DFT results

Compound; Symmetry; Method; Result; experimental value
CaPtGe2; Immm, No. 71; DFT (r2SCAN); "ρ_calc 8.03 g/cm3; energy relative to competing phases -22 meV per atom; cohesive energy Ec 4.66 eV/atom; total DOS at the Fermi energy 0.29 per eV per atom"; -
CsGdSe4; P4/nbm; r2SCAN+rVV10; "ρ_calc 5.68 g/cm3; energy relative to competing phases -16 meV per atom; cohesive energy Ec 4.02 eV/atom"; -
AuSb; P63/mmc; r2SCAN+rVV10; "ρ_calc 11.33 g/cm3; energy relative to competing phases 69 meV per atom; cohesive energy Ec 3.28 eV/atom; total DOS at the Fermi energy 0.41 per eV per atom"; -
LiCoSbO4; Imma, No. 74; r2SCAN+U+rVV10; "ρ_calc 5.27 g/cm3; energy relative to competing phases 15 meV per atom"; -
BaAgSeF; P4/nmm; DFT (r2SCAN); "ρ_calc 6.33 g/cm3; energy relative to competing phases -55 meV per atom; cohesive energy Ec 4.36 eV/atom"; -
AuInS2; P63/mmc, No. 194; DFT (r2SCAN); "ρ_calc 6.54 g/cm3; energy relative to competing phases -12 meV per atom; cohesive energy Ec 3.45 eV/atom"; -
Y3ScO6; Ia-3, No. 206; DFT (r2SCAN); "ρ_calc 4.79 g/cm3; energy relative to competing phases 29 meV per atom; cohesive energy Ec 7.19 eV/atom"; -
Pd4Au; I4/m, No. 87; DFT (r2SCAN); "ρ_calc 13.39 g/cm3; energy relative to competing phases 4 meV per atom; cohesive energy Ec 4.01 eV/atom; total DOS at the Fermi energy 1.21 per eV per atom"; -
stillwellite-type LaGeBO5; P31, No. 144; DFT (r2SCAN); "ρ_calc 5.15 g/cm3; energy relative to competing phases -5 meV per atom; cohesive energy Ec 6.30 eV/atom"; -
V6Mo; R-3, No. 148; DFT (r2SCAN); "ρ_calc 7.02 g/cm3; energy relative to competing phases 16 meV per atom; cohesive energy Ec 4.85 eV/atom; total DOS at the Fermi energy 1.34 per eV per atom"; -
Cu2Ge; Pnma; DFT (r2SCAN); "ρ_calc 8.36 g/cm3; energy relative to competing phases 117 meV per atom; cohesive energy Ec 3.77 eV/atom; total DOS at the Fermi energy 0.29 per eV per atom"; -
Fe2Pd5; C2/c; DFT (r2SCAN); "ρ_calc 10.61 g/cm3; energy relative to competing phases 32 meV per atom; cohesive energy Ec 4.39 eV/atom; total DOS at the Fermi energy 0.62 per eV per atom"; -
Rb2Mg5Ga3; I4/mmm, No. 139; DFT (r2SCAN); "ρ_calc 3.02 g/cm3; energy relative to competing phases 47 meV per atom; cohesive energy Ec 1.95 eV/atom; total DOS at the Fermi energy 0.51 per eV per atom"; -
AgBiTe2; R-3m, No. 166; DFT (r2SCAN); "ρ_calc 8.01 g/cm3; energy relative to competing phases 26 meV per atom; cohesive energy Ec 2.61 eV/atom"; AgBiTe2 (phase not stated): density 8.14 g/cm³ (X-ray density)
NdTiGe; P4/nmm, No. 129; DFT (r2SCAN); "ρ_calc 6.46 g/cm3; energy relative to competing phases 8 meV per atom; total DOS at the Fermi energy 0.73 per eV per atom"; -
SrIr2Si2; I4/mmm, No. 139; revTPSS; "ρ_calc 10.08 g/cm3; total DOS at the Fermi energy 0.28 per eV per atom"; -
CsErCdTe3; Cmcm, No. 63; HSEsol; "ρ_calc 6.08 g/cm3; energy relative to competing phases -13 meV per atom"; density 6.016 g/cm³ (orthorhombic, X-ray density)
CaSiTeO6; P312, No. 149; DFT (r2SCAN); "ρ_calc 4.55 g/cm3; energy relative to competing phases 10 meV per atom; cohesive energy Ec 5.20 eV/atom"; -
In3Se2; R-3m; r2SCAN+rVV10; "ρ_calc 6.33 g/cm3; energy relative to competing phases 40 meV per atom; cohesive energy Ec 3.15 eV/atom; total DOS at the Fermi energy 0.24 per eV per atom"; -
NdCdGa; P63mc, No. 186; DFT (r2SCAN); "ρ_calc 7.51 g/cm3; energy relative to competing phases 3 meV per atom; total DOS at the Fermi energy 0.12 per eV per atom"; -
cubic GaP; -; r2SCAN+rVV10; "ρ_calc 4.16 g/cm3; energy relative to competing phases -438 meV per atom; cohesive energy Ec 3.80 eV/atom"; density 4.13 g/cm³ (zincblende, 300 K), cohesive energy 3.56 eV per atom (bulk 3D crystal)
rocksalt SrS; Fm-3m, No. 225; r2SCAN+rVV10; "ρ_calc 3.65 g/cm3; energy relative to competing phases -387 meV per atom; cohesive energy Ec 5.00 eV/atom"; density 3.643 g/cm³, cohesive energy 212 kcal/mol, or 4.6 eV per atom (0 K)
Li2B2S5; Cmcm, No. 63; DFT (r2SCAN); "ρ_calc 1.82 g/cm3; energy relative to competing phases 5 meV per atom; cohesive energy Ec 4.18 eV/atom"; -
KC2N3; P21/c, No. 14; DFT (r2SCAN); "ρ_calc 1.92 g/cm3; energy relative to competing phases -2 meV per atom; cohesive energy Ec 5.33 eV/atom"; -
AgHg2InS4; I-42m, No. 121; DFT (r2SCAN); "ρ_calc 6.17 g/cm3; energy relative to competing phases 17 meV per atom; cohesive energy Ec 2.64 eV/atom"; -
Hg2Cd3SeS4; I-4m2, No. 119; r2SCAN+rVV10; "ρ_calc 6.06 g/cm3; energy relative to competing phases 20 meV per atom; cohesive energy Ec 2.60 eV/atom"; -
La3HfSb5; P63/mcm; DFT (r2SCAN); "ρ_calc 7.72 g/cm3; energy relative to competing phases -17 meV per atom; cohesive energy Ec 4.63 eV/atom; total DOS at the Fermi energy 0.30 per eV per atom"; -
Ag2CdSiTe2Se2; C2, No. 5; r2SCAN+rVV10; "ρ_calc 5.73 g/cm3; energy relative to competing phases 60 meV per atom; cohesive energy Ec 3.15 eV/atom"; -
SrSc2O2; I4/mmm, No. 139; r2SCAN+rVV10; "ρ_calc 2.99 g/cm3; energy relative to competing phases 160 meV per atom; cohesive energy Ec 5.67 eV/atom; total DOS at the Fermi energy 0.43 per eV per atom"; -
Ba3MnO5; I4/mcm; r2SCAN+U; "ρ_calc 5.83 g/cm3; energy relative to competing phases 52 meV per atom"; -
Ti5Mo3; R-3m, No. 166; DFT (r2SCAN); "ρ_calc 6.76 g/cm3; energy relative to competing phases 11 meV per atom; cohesive energy Ec 5.12 eV/atom; total DOS at the Fermi energy 1.23 per eV per atom"; -
MgCo2O4; Fd-3m, No. 227; DFT (r2SCAN); "ρ_calc 5.19 g/cm3; energy relative to competing phases -36 meV per atom; cohesive energy Ec 5.03 eV/atom"; -